Compound, Symmetry, Functional, Remark, Result, observed
MgSiO3, R3c, r²SCAN, -, hole mass (harmonic mean over directions) 1.786 m_e; shear modulus (Hill average) 157.8 GPa; Young's modulus (Hill average) 389.9 GPa; elastic constant C11 503.5 GPa; elastic constant C12 166.2 GPa, "MgSiO3 (enstatite, orthorhombic pyroxene): shear modulus 75.7 GPa (298 K, isotropic average); MgSiO3 (phase not stated): Young's modulus 90 GPa (ceramic)"
monoclinic Lu₄S₂TeSeH₄, C2/m, r²SCAN, -, hole mass (harmonic mean over directions) 0.241 m_e, -
orthorhombic Y₃BiO₇, Cmcm, GGA-PBEsol, -, hole mass (harmonic mean over directions) 1.466 m_e; shear modulus (Hill average) 79.21 GPa; Young's modulus (Hill average) 203.0 GPa; Poisson's ratio (Hill average) 0.281; longitudinal speed of sound in a polycrystal 6.328 km/s; transverse speed of sound in a polycrystal 3.491 km/s, -
rhombohedral Cs₃AuSeS, R3c, DFT-LDA, -, hole mass (harmonic mean over directions) 1.414 m_e, -
AlGaO2Cl2, Pmm2, rVV10, doubtful, hole mass (harmonic mean over directions) 1.982 m_e, -
K3H3Br2ClI3, P1, DFT-LDA, -, hole mass (harmonic mean over directions) 0.654 m_e; energy of mixing from KHClI and KHBrI in the Pm structure 0.278 meV/atom, -
AlB4N5, I-4m2, GFN1-xTB (tight binding), doubtful, hole mass (harmonic mean over directions) 1.672 m_e, -
monoclinic BaHfAs₂O₈, C2/m, AM05, doubtful, hole mass (harmonic mean over directions) 3.732 m_e, -
monoclinic MgGa₂GeN₄, Pm, r²SCAN, -, hole mass (harmonic mean over directions) 1.247 m_e, -
rhombohedral SrSnF₆, R-3m, GGA-PBEsol, doubtful, hole mass (harmonic mean over directions) 2.695 m_e, -
Al6P2AsSb3, P3m1, optB88-vdW, doubtful: the gap is so narrow that the bands may be inverted, hole mass (harmonic mean over directions) 0.266 m_e, -
Ga5P4As, I-4m2, mTASK, -, hole mass (harmonic mean over directions) 0.223 m_e, -
triclinic Cu₂GaBTeSe₃, P1, GGA-PBEsol, -, hole mass (harmonic mean over directions) 0.226 m_e; shear modulus (Hill average) 36.64 GPa; Young's modulus (Hill average) 94.99 GPa; highest zone-centre vibration of the computed cell 542.6 cm⁻¹; energy of mixing from Cu2GaBSe4 and Cu2GaBTe4 in the I-4 structure 14.62 meV/atom; Poisson's ratio (Hill average) 0.296, -
rhombohedral CdIn₂SiO₆, R-3, EV93, -, hole mass (harmonic mean over directions) 1.679 m_e, -
Pb2CdSSe2, P-3m1, r²SCAN, -, hole mass (harmonic mean over directions) 0.386 m_e, -
monoclinic BaAgAuF₆, C2, vdW-DF3-opt1, doubtful: the gap is so narrow that the bands may be inverted, hole mass (harmonic mean over directions) 1.454 m_e, -
rhombohedral Al₅PBi₂Sb₂, R3m, MS-B86bl, doubtful: the gap is so narrow that the bands may be inverted, hole mass (harmonic mean over directions) 0.129 m_e, -
Na2YBiTe4, P2/m, mTASK, -, hole mass (harmonic mean over directions) 0.447 m_e, -
rhombohedral Mg₅SSe₃Te, R3m, DFT-LDA, -, hole mass (harmonic mean over directions) 0.446 m_e, -
orthorhombic Mg₂HgSTe₂, Imm2, r²SCAN, -, hole mass (harmonic mean over directions) 0.372 m_e, -
Pb2CdSn3S6, C2/m, DFT-LDA, doubtful: the gap is so narrow that the bands may be inverted, hole mass (harmonic mean over directions) 0.142 m_e, -
rhombohedral GeBiTe₃, R-3, r2SCAN+D3(BJ), -, hole mass (harmonic mean over directions) 0.502 m_e, -
tetragonal Mg₂AgAlS₄, I-42m, r2SCAN+D3(BJ), -, hole mass (harmonic mean over directions) 1.731 m_e, -
tetragonal LaLuCu₂O₂Se₂, P4mm, WC, -, hole mass (harmonic mean over directions) 0.482 m_e, -